Computed values

PBEsol+DMFT at 600 K with a fixed double counting, paramagnetic predicts that Ti5VIr2 (P-4m2) (double counting: fixed, kelvin: 600) has a band gap of the paramagnetic state from DMFT of 0.0 eV, a mass renormalisation factor within DMFT of 1.2, a coefficient of the T-linear electronic heat capacity per formula unit in DMFT of 29.4 mJ/(mol K²), a largest long-lived local moment along one axis in paramagnetic DMFT of 0.4 Bohr magnetons and a largest equal-time local moment ⟨m_z²⟩^(1/2) from dynamical mean-field theory (DMFT) of 1.95 Bohr magnetons.
HSE predicts that Pb2PtI6 (C2/m) has a calculated bandgap energy of 1.84 eV.
r²SCAN predicts that CaRh2IrB2 (Cmmm) has a formation energy of -0.68 eV per atom.
r²SCAN+rVV10 gives Cs3As5O9 (P31m) a magnetic moment per atom of 0.00 μB/atom.
a learned potential, Reuss's bound at 300 K, on a structure that the potential relaxed and DFT didn't predicts that LaCrTeO6 (P-31c) has a K_R (300 K, MLIP) of 145.9 GPa.
r²SCAN+rVV10 gives Cs3VAs2 (C2/c) a volume per atom of 38.0 Å³ per atom.
GGA-PBEsol predicts that Sc2Ti3Te4 (C2/m) has a theoretical density of 6.04 g/cm^3 and a density of states at the Fermi energy of 0.81 per eV per atom.
r²SCAN+rVV10 gives zinc(II) hydroxide (R-3m) a calculated bandgap energy of 2.98 eV.
r²SCAN+rVV10 gives InGaTe5 (I-4) a magnetic moment per atom of 0.00 μB/atom.
In the lab, CaTiO3 (Pnma) shows a formation enthalpy of -1660.6 kJ/mol (298 K). r²SCAN gives calcium titanium oxide (P63/mmc) a formation energy of -3.24 eV per atom.
r²SCAN predicts that Fe2CoNi (Fm-3m) has a theoretical density of 8.29 g/cm^3, a cohesive energy E_c of 4.75 eV per atom and a density of states at the Fermi energy of 1.286 per eV per atom.
r²SCAN predicts that CaCoN (P4/nmm) has a theoretical density of 4.31 g/cm^3, an energy above the convex hull of competing phases of 273 meV atom⁻¹, a cohesive energy E_c of 4.30 eV per atom and a density of states at the Fermi energy of 0.28 per eV per atom.
r²SCAN+rVV10 predicts that MoTcBr7 (Cm) has a largest atom-resolved magnetic moment of 1.69 Bohr magnetons and a magnetisation μ_0M of 0.00 T.
r²SCAN gives Hf2Si2PSe (P4/nmm) an incompressibility of 63 GPa.
PBEsol+U+V (U and V by linear response) predicts that K2NiMnCl6 (P21/c) (element: Ni) has a PBEsol+U+V max. site moment of 4.45 Bohr magnetons.
r²SCAN+rVV10 gives Li2MnI6 (R-3) a volume per atom of 31.6 Å³ per atom.
rev-vdW-DF2 predicts that TlAs4O6Br (P6/mmm) has a magnetic moment per atom of 0.00 μB/atom.
r²SCAN gives thallium hexafluoroarsenate (R-3m) a theoretical density of 5.25 g/cm^3, an energy above the convex hull of competing phases of -173 meV atom⁻¹ and a cohesive energy E_c of 3.61 eV per atom.
r²SCAN predicts that Cs3LiAu4 (Pmmn) has a theoretical density of 6.66 g/cm^3, an energy above the convex hull of competing phases of 99 meV atom⁻¹ and a cohesive energy E_c of 2.47 eV per atom.
G₀W₀@HSE06 gives Cs2PbO3 (Cmcm) a min. E_g^dir (G0W0, HSE06 start) of 3.87 eV and an excess of the smallest direct quasiparticle bandgap over the fundamental one in one-shot GW from HSE06 of 0.03 eV.
r²SCAN+rVV10 predicts that Cs2CuFeCl6 (I4/mmm) has a volume per atom of 24.6 Å³ per atom.
GGA-PBE predicts that CeTa2B2 (Pmmn) (nonmagnetic calculation) has a theoretical density of 12.04 g/cm^3, a cohesive energy E_c of 7.15 eV per atom and a density of states at the Fermi energy of 0.67 per eV per atom.
r²SCAN+rVV10 predicts that Cs2MnCrO4 (I-4) has a theoretical density of 4.97 g/cm^3, an energy above the convex hull of competing phases of 33 meV atom⁻¹ and a cohesive energy E_c of 4.55 eV per atom.
the learned potential PET-MAD, at its own relaxed structure and not DFT's gives strontium hexaborate (P1) a MLIP-relaxed volume of 7.97 Å³ per atom, an energy of formation from structural optimisation using only a machine-learning force field of -2.667 eV per atom and an energy above the hull after geometry optimization with a machine-learning force field alone of 88 meV atom⁻¹.